DFT results

Task: estimate the DFT-r2SCAN result for the (010) Y4CuS3 surface in No. 65.
Answer: surface energy per unit area 0.80 J/m^2

Task: estimate the r2SCAN+rVV10 result for the (102) AgGaTeSe surface in No. 24.
Answer: surface energy per unit area 0.44 J/m^2

Q: What does r2SCAN+rVV10 give for the (0001) InSbTe2 surface in No. 160?
A: The surface energy per unit area is 0.26 J/m^2.

Q: What does r2SCAN+rVV10 give for the (110) surface of Pr3Si2S8I in C2/c?
A: The surface energy per unit area is 0.60 J/m^2.

Task: estimate the DFT-r2SCAN result for the (01-12) ordered ScSe0.8S0.2 surface in No. 166.
Answer: surface energy per unit area 0.76 J/m^2

Task: estimate the r2SCAN+rVV10 result for the (010) Na3SbO4 surface in No. 13.
Answer: surface energy per unit area 0.84 J/m^2

Task: estimate the r2SCAN+rVV10 result for the (10-1) surface of CuNb2Te4 in Pm.
Answer: surface energy per unit area 0.48 J/m^2

Q: What does DFT-r2SCAN give for the (201) SrCuScTe3 surface in No. 62?
A: The surface energy per unit area is 0.46 J/m^2.

Q: What does r2SCAN+rVV10 give for the (001) surface of K2CuTaSe4 in Fddd?
A: The surface energy per unit area is 0.19 J/m^2.

Q: What does DFT-r2SCAN give for the (210) ordered Mg0.75Cd0.25Se surface in No. 31?
A: The surface energy per unit area is 0.45 J/m^2.

Q: What does DFT-r2SCAN give for the (01-18) ZnGaPS surface in No. 160?
A: The surface energy per unit area is 0.73 J/m^2.

Q: What does DFT-r2SCAN give for the (31-2) W3Al8 surface in No. 12?
A: The surface energy per unit area is 1.85 J/m^2.

Q: What does r2SCAN+rVV10 give for the (150) surface of K2SnTe2 in Cmc21 (remark: perhaps lowered by a distortion)?
A: The surface energy per unit area is 0.30 J/m^2.

Q: What does r2SCAN+rVV10 give for the (01-15) Ag2ReCl6 surface in No. 148?
A: The surface energy per unit area is 0.28 J/m^2.

Q: What does DFT-r2SCAN give for the (131) La3GaO6 surface in No. 36?
A: The surface energy per unit area is 1.09 J/m^2.

Task: estimate the DFT-r2SCAN result for the (11-23) Ti3TaCo8 surface in No. 160.
Answer: surface energy per unit area 2.67 J/m^2

Q: What does DFT-r2SCAN give for the (0001) SnSb2Te4 surface in No. 166?
A: The surface energy per unit area is 0.04 J/m^2.

Task: estimate the DFT-r2SCAN result for the (103) TbFeB surface in No. 62.
Answer: surface energy per unit area 1.47 J/m^2

Task: estimate the DFT-r2SCAN result for the (10-1) Cs2Cr3Te6 surface in No. 12.
Answer: surface energy per unit area 0.26 J/m^2

Q: What does DFT-r2SCAN give for the (10-11) PrRh6P4 surface in No. 174?
A: The surface energy per unit area is 1.40 J/m^2.

Task: estimate the DFT-r2SCAN result for the (01-1) Ca4Co3C5 surface in No. 2 (remark: perhaps lowered by a distortion).
Answer: surface energy per unit area 1.08 J/m^2

Q: What does DFT-r2SCAN give for the (110) CuInTeS surface in No. 9?
A: The surface energy per unit area is 0.39 J/m^2.

Q: What does DFT-r2SCAN give for the (100) surface of VBO4 in I-4?
A: The surface energy per unit area is 0.27 J/m^2.

Q: What does DFT-r2SCAN give for the (0001) Fe8Al3 surface in No. 166?
A: The surface energy per unit area is 1.92 J/m^2.